Calculated properties

Within LC-ωPBE-D3(BJ)/SMD//B3LYP-D4, the Ta-O hydrolysis step in acidic wet etching of Ta2O5 (modeled by the TaO(OH)2-OTaO(OH)2 cluster) with aqueous H3O⁺ (3 further explicit waters, etchant at 1 mol/L, hydrolysis) (remark: this method missed its lab check; includes the metal's uptake of water; the metal may hold too few waters; forms with a further bridge, which can be much lower, were left out) is found to have a G_rel of the reactant complex (RC) at 25 °C, with the infinitely separated reactants set to zero of -78.8 kJ/mol, a Gibbs free energy of activation for Ta–O bond cleavage at 25 °C relative to the separated reactants of -0.6 kJ/mol and a product-complex free energy at 25 °C, referenced to the free reactants of -9.6 kJ/mol.
Si–O scission (cluster: Si(CH3)2(OH)-OSiH3, model for: low-k SiCOH, etchant: aq. F⁻) (3 further explicit waters, etchant at 1 mol/L, associative path) was studied in LC-ωPBE-D3(BJ)/SMD//B3LYP-D4 (remark: this method missed its lab check), where its G_rel of the reactant complex (RC) at 25 °C, with the infinitely separated reactants set to zero equals 30.7 kJ/mol, its Gibbs free energy of the first transition state (Si-F bond formation) relative to the separated reactants at 25 °C equals 76.6 kJ/mol, its ΔG(INT) vs. separated reactants (adduct, 25 °C) equals 73.9 kJ/mol, its relative free energy of TS2 at 25 °C (Si-O cleavage, separated reactants taken as zero) equals 88.5 kJ/mol and its product-complex free energy at 25 °C, referenced to the free reactants equals 46.2 kJ/mol.
Within ωB97M-V/C-PCM//B3LYP-D4, the reaction of the F⁻ anion with the silicon nitride model compound SiF3-NHSiH3 to break the Si–N bond under aqueous conditions (1 further explicit water, etchant at 1 mol/L, associative path) (remark: this method missed its lab check; with so few waters the separated reactants lie too high, so the etchant seems too reactive) is found to have a G_rel of the reactant complex (RC) at 25 °C, with the infinitely separated reactants set to zero of 1.3 kJ/mol, a Gibbs free energy of the first transition state (Si-F bond formation) relative to the separated reactants at 25 °C of 7.7 kJ/mol, a ΔG(INT1, adduct) at 25 °C relative to separated reactants of -77.0 kJ/mol, a Gibbs free energy of TS2 (Si–O bond formation with H transfer) relative to the separated reactants at 25 °C of -9.2 kJ/mol, a Gibbs free energy of the second intermediate (adduct) relative to the separated reactants at 25 °C of -85.4 kJ/mol and a relative Gibbs energy of TS3 (Si-N scission, 25 °C, separated reactants = 0) of -74.0 kJ/mol.
Ge–H bond breaking by F⁻ attack on GeH(SiH3)(OH)-H in water (cluster model for SiGe) (3 further explicit waters, etchant at 1 mol/L, associative path) was studied in PBE0-D3(BJ)/SMD//B3LYP-D4 (remark: this method missed its lab check), where its G_rel of the reactant complex (RC) at 25 °C, with the infinitely separated reactants set to zero equals 23.6 kJ/mol, its ΔG(INT1, adduct) at 25 °C relative to separated reactants equals 47.6 kJ/mol, its relative Gibbs energy ΔG of INT2 (bond cleaved, incoming group bound to the central atom, 25 °C, separated reactants as zero) equals 136.0 kJ/mol, its relative Gibbs energy of the third transition state (hydrogen transfer, 25 °C, separated reactants = 0) equals 134.3 kJ/mol and its product-complex free energy at 25 °C, referenced to the free reactants equals 38.0 kJ/mol.
Within ωB97M-V/C-PCM//B3LYP-D4, the aqueous oxidation of the Si-Si bond of Si(SiH3)(CH3)(OH)-SiH3 (a cluster model of silicon with carbon) by H2O2 (3 further explicit waters, etchant at 1 mol/L, multistep oxidation) (remark: this method missed its lab check) is found to have a G_rel of the reactant complex (RC) at 25 °C, with the infinitely separated reactants set to zero of 24.2 kJ/mol, a G(TS1) − ΣG(isolated reactants) at 25 °C (Si–O bond formation and 2 H transfers) of 113.5 kJ/mol, a ΔG(INT) vs. separated reactants (adduct, 25 °C) of 105.2 kJ/mol, a relative Gibbs energy of TS2 at 25 °C (forming Si–O, breaking Si–Si and O–O, 2 H transfers, separated reactants = 0) of 122.9 kJ/mol and a product-complex free energy at 25 °C, referenced to the free reactants of -518.4 kJ/mol.
the cleavage of the Si–C bond in Si(OH)3-CH2SiH3 (model cluster for SiC or SiCO) by aqueous OH⁻ (3 further explicit waters, etchant at 1 mol/L, associative path) was studied in DLPNO-CCSD(T)/CBS//B3LYP-D4 plus ωB97M-V/SMD solvation (remark: this method missed its lab check), where its G_rel of the reactant complex (RC) at 25 °C, with the infinitely separated reactants set to zero equals -6.3 kJ/mol, its Gibbs free energy of the first transition state (Si-O bond formation) relative to the separated reactants at 25 °C equals 49.8 kJ/mol, its ΔG(INT) vs. separated reactants (adduct, 25 °C) equals 29.3 kJ/mol, its ΔG of TS2 vs. separated reactants (Si–C cleavage + H transfer, 25 °C) equals 90.8 kJ/mol and its product-complex free energy at 25 °C, referenced to the free reactants equals -92.6 kJ/mol.
Ge–Ge bond rupture on OH⁻ attack in aqueous medium (germanium represented by the cluster Ge(GeH3)F2–GeH3) (3 further explicit waters, etchant at 1 mol/L, associative path) was studied in ωB97M-V/C-PCM//B3LYP-D4 (remark: this method missed its lab check), where its G_rel of the reactant complex (RC) at 25 °C, with the infinitely separated reactants set to zero equals 45.9 kJ/mol, its ΔG(INT1, adduct) at 25 °C relative to separated reactants equals -48.2 kJ/mol, its relative Gibbs energy ΔG of INT2 (bond cleaved, incoming group bound to the central atom, 25 °C, separated reactants as zero) equals 29.2 kJ/mol, its relative Gibbs energy of the third transition state (hydrogen transfer, 25 °C, separated reactants = 0) equals 49.1 kJ/mol and its product-complex free energy at 25 °C, referenced to the free reactants equals -70.3 kJ/mol.
hydrolytic B-O cleavage of BF2-OSi(OH)3 (a cluster representing borosilicate glass) by aqueous acid (H3O⁺) (3 further explicit waters, etchant at 1 mol/L, associative path) was studied in PBE0-D3(BJ)/SMD//B3LYP-D4 (remark: this method missed its lab check; probably too high, as the hydronium must stay beside the bond), where its G_rel of the reactant complex (RC) at 25 °C, with the infinitely separated reactants set to zero equals 27.5 kJ/mol, its ΔG at 25 °C from the separated reactants to the first transition state (B–O bond formation with hydrogen transfer) equals 27.0 kJ/mol, its ΔG(INT1, adduct) at 25 °C relative to separated reactants equals 1.6 kJ/mol, its Gibbs free energy of the second intermediate (adduct) relative to the separated reactants at 25 °C equals 10.7 kJ/mol and its product-complex free energy at 25 °C, referenced to the free reactants equals 8.7 kJ/mol.